At the r2SCAN level, SrLu2Hf4S12 (space group P-31m) shows a volume of 25.2 Å³/atom.